Simulation summary

Formula; Symmetry; Functional; Electrons per atom (filled shells, N 2p); Band centre from the valence band top (filled shells, N 2p) [eV]; Electrons per atom (filled shells, H 1s); Band centre from the valence band top (filled shells, H 1s) [eV]
Li(NH3)2NH2; C2221; r2SCAN+rVV10; 4.4; -4.50; 0.5; -6.87